Computed values

[DFT (r2SCAN)] LiAgSO4 [I-4], (100) surface plane, 10.1 Å slab: ionization potential (IP) = 6.91 eV
[optB86b-vdW] Sc4PtCu2Al [R-3m]: mean density of states in a window of roughly ±0.4 eV centred on EF = 0.692 states/eV per atom
[DD-r2SCANH] Mg3Al2Se6 [R3], substitutional copper impurity at the magnesium site (Cu_Mg), 1 out of 9: calculated largest eigenvalue gap in the neighborhood of the Fermi level = 2.009 eV, calculated energy separation between the highest filled and lowest empty states = 1.774 eV, total magnetic moment per cell = 1 Bohr magnetons, maximum site-projected spin moment = 0.360 Bohr magnetons
[MS-PBEl] MoP2 (molybdenum diphosphide) [Cmc21], (100) surface plane, 6.2 Å slab (remark: doubtful: it includes the strain energy of another functional's geometry): specific surface energy = 2.32 J/m²
[DFT (r2SCAN)] Sn2PbSi3C4Ge2 [P1] (remark: doubtful: the cell and its end members may not have kept one structure): mixing enthalpy with respect to Cm Sn3Si3C4Ge2 and Cm Pb3Si3C4Ge2 = 38.28 meV atom⁻¹
[PET-OMat-S (machine-learned potential)] Hf2V3Fe [P63/mmc]: GH = 37.17 GPa, Hill-averaged Young's modulus = 103.0 GPa, C11 = 194.0 GPa, C12 = 120.4 GPa, C13 = 124.4 GPa, C33 = 231.9 GPa
[HSE03] Y2Rh2Zn [Immm]: calculated Eg = 0.00 eV
[DFT (r2SCAN)] NbPd8 [I4/mmm], (100) surface plane, 12.4 Å slab: mean density of states in a window of roughly ±0.2 eV centred on EF = 0.835 states/eV per atom
[DFT (LDA)] Cs2IrF6 (cesium hexafluoroiridate(IV)) [Fm-3m]: mean density of states in a window of roughly ±0.4 eV centred on EF = 0.635 states/eV per atom, spin polarisation of the electronic states near the Fermi level = -46.24 %, maximum site-projected spin moment = 0.652 Bohr magnetons
[hybrid DFT (HSE06)] Sr3PbTe4 [P4/mmm], (110) surface plane, 13.1 Å slab: calculated Eg (direct) = 2.258 eV
[vdW-DF] ordered Ba2Al0.5In0.5SnAs [Pm]: E_form = -0.89 eV atom⁻¹
[vdW-DF-C09] Sr2InAuN2 [P4mm] (remark: doubtful: it includes the strain energy of another functional's geometry): mixing enthalpy with respect to P4/nmm SrInN and P4/nmm SrAuN = -63.54 meV atom⁻¹
[PET-OMAD-S (machine-learned potential)] Ti2MoP2 [P4/mbm]: GH = 98.87 GPa, Hill-averaged Young's modulus = 249.7 GPa, C11 = 294.8 GPa, C12 = 116.3 GPa, C13 = 123.1 GPa, C33 = 265.3 GPa
[r2SCAN+rVV10] Ga4N3P [Pmn21]: calculated largest eigenvalue gap in the neighborhood of the Fermi level = 1.751 eV, calculated energy separation between the highest filled and lowest empty states = 1.751 eV
[r2SCAN+SOC] TaMo3 [P4/nmm], (001) surface plane, 12.7 Å slab: work function φ = 3.86 eV
[DFT-PBEsol] ordered Cs0.5Li0.5I [Immm], (100) surface plane, 11.7 Å slab: E_vac − E_CBM = 1.85 eV